Simulation summary

compound  case  theory  remark  charge state stable throughout the band gap of amorphous InGa3Zn2O8 [e]
an O vacancy near the interface of amorphous HfO2 on amorphous InGa3Zn2O8  2.5 Å into the amorphous InGa3Zn2O8 from interface 1  r²SCAN  one site in one model; shallow levels aren't counted; includes a wider rearrangement of the stack; a lower structure may be missing  2
near-interfacial H_i defect in an a-Al2O3/a-InGa3Zn2O8 stack  0.9 Å into the amorphous InGa3Zn2O8 from interface 1, bonded to 1 O at charge +1, bonded to 1 Ga + 1 Zn at charge -1  HISS  one site in one model; shallow levels aren't counted  1